tetragonal (P4mm) BaTiO3(001) sandwiched between short-circuited Pt(001) electrodes (17 cation monolayers, BaO terminal planes, fcc Pt electrodes at the film's in-plane lattice, atomically sharp monodomain model, top-interface terminating cations all swapped for Pb) was studied in RPBE on r2SCAN+rVV10 geometries (remark: not checked against measurements; such voltages were far off in lab checks, mostly with the wrong sign), where its top-minus-bottom electron barrier asymmetry at D = 0, expressed as a voltage equals -0.17 V.
Within PBEsol on r2SCAN+rVV10 geometries, a ferroelectric o-phase (Pca21) Hf0.5Zr0.5O2 (001) layer between two grounded W (110) contacts (8 cation planes thick, ordered alloy, bcc W strained to fit the film, abrupt single-domain model, polarization counted from cubic fluorite, with 1/2 O removed and 1/2 F added for each outermost cation at its top interface) (remark: not checked against measurements; such voltages were far off in lab checks, mostly with the wrong sign) is found to have a top-minus-bottom electron barrier asymmetry at D = 0, expressed as a voltage of -0.15 V.
Within RPBE on r2SCAN+rVV10 geometries, a ferroelectric Pca2_1 ZrO2(001) film sandwiched between Ti-terminated TiN(111) electrodes under short-circuit conditions (8 cation planes thick, rock-salt TiN strained to fit the film, abrupt single-domain model, polarization counted from cubic fluorite, with 1/2 N added for each outermost cation at its top interface) (remark: not checked against measurements; a band edge is near the Fermi level in r2SCAN+rVV10, so carriers may spill into the film; electrons in the film probably pin an interface's barrier; such voltages were far off in lab checks, mostly with the wrong sign) is found to have a top-minus-bottom electron barrier asymmetry at D = 0, expressed as a voltage of 0.14 V.
Within TASK on r2SCAN+rVV10 geometries, a ferroelectric o-phase (Pca21) Hf0.5Zr0.5O2 (111) layer between two grounded Ru (0001) contacts (6 cation planes thick, ordered alloy, hcp Ru strained to fit the film, abrupt single-domain model, polarization counted from cubic fluorite, with W in place of the metal of the electrode's first plane at its top interface) (remark: not checked against measurements; such voltages were far off in lab checks, mostly with the wrong sign) is found to have a top-minus-bottom electron barrier asymmetry at D = 0, expressed as a voltage of -0.57 V.
a metal-ferroelectric-metal stack of (001)-oriented Pca2_1 Hf0.5Zr0.5O2 and Si-terminated CoSi2(001) at zero bias (8 cation planes thick, ordered alloy, fluorite-type CoSi2 strained to fit the film, abrupt single-domain model, polarization counted from cubic fluorite, with 1/2 H added for each outermost cation at its top interface) was studied in RPBE on r2SCAN+rVV10 geometries (remark: not checked against measurements; the electrode is strained by up to 5.1%; such voltages were far off in lab checks, mostly with the wrong sign), where its top-minus-bottom electron barrier asymmetry at D = 0, expressed as a voltage equals -0.29 V.
a ferroelectric o-phase (Pca21) ZrO2 (111) layer between two grounded Ru (0001) contacts (6 cation planes thick, hcp Ru strained to fit the film, abrupt single-domain model, polarization counted from cubic fluorite, with 1 O added for each outermost cation at its top interface) was studied in r2SCAN+rVV10 (remark: not checked against measurements; such voltages were far off in lab checks, mostly with the wrong sign), where its top-minus-bottom electron barrier asymmetry at D = 0, expressed as a voltage equals 0.54 V.
Within PBEsol on r2SCAN+rVV10 geometries, a ferroelectric o-phase (Pca21) HfO2 (001) layer between two grounded W (110) contacts (8 cation planes thick, bcc W strained to fit the film, abrupt single-domain model, polarization counted from cubic fluorite, with 1/2 O removed for each outermost cation at its top interface) (remark: not checked against measurements; such voltages were far off in lab checks, mostly with the wrong sign) is found to have a top-minus-bottom electron barrier asymmetry at D = 0, expressed as a voltage of -0.35 V.
Within LDA on r2SCAN+rVV10 geometries, a shorted capacitor of polar (Pca21) Hf0.5Zr0.5O2 (111) between Pt(111) electrodes (6 cation planes thick, ordered alloy, fcc Pt strained to fit the film, abrupt single-domain model, polarization counted from cubic fluorite, with 1/2 N added for each outermost cation at its top interface) (remark: not checked against measurements; an electrode reconstructed; such voltages were far off in lab checks, mostly with the wrong sign) is found to have a top-minus-bottom electron barrier asymmetry at D = 0, expressed as a voltage of 0.09 V.
Within LDA on r2SCAN+rVV10 geometries, a short-circuited TiN(111)/Al0.67Sc0.33N(0001)/TiN(111) capacitor with a wurtzite film and Ti-terminated electrodes (8 cation planes thick, ordered alloy with zigzag chains of the rarer cation, rock-salt TiN strained to fit the film, abrupt single-domain model, with Sc in place of all the outermost cations at its top interface) (remark: not checked against measurements; the electrode is strained by up to 5.6%; carriers spilled into the film in r2SCAN+rVV10, so barriers and fields reflect a pinned band edge, not the interface; such voltages were far off in lab checks, mostly with the wrong sign) is found to have a top-minus-bottom electron barrier asymmetry at D = 0, expressed as a voltage of -0.63 V.
Within PBEsol on r2SCAN+rVV10 geometries, a wurtzite-phase AlN(0001) layer between two platinum (111) contacts held at the same potential (8 cation planes thick, fcc Pt strained to fit the film, abrupt single-domain model, with 1 N removed and 1 O added for each outermost cation at its top interface) (remark: not checked against measurements; an electrode reconstructed; such voltages were far off in lab checks, mostly with the wrong sign) is found to have a top-minus-bottom electron barrier asymmetry at D = 0, expressed as a voltage of -1.56 V.
a shorted capacitor of wurtzite Al0.67Sc0.33N (0001) on Pt(111) and under W(110) (8 cation planes thick, ordered alloy with zigzag chains of the rarer cation, fcc Pt and bcc W strained to fit the film, abrupt single-domain model) was studied in TASK on r2SCAN+rVV10 geometries (remark: not checked against measurements; an electrode reconstructed; such voltages were far off in lab checks, mostly with the wrong sign), where its top-minus-bottom electron barrier asymmetry at D = 0, expressed as a voltage equals -0.88 V.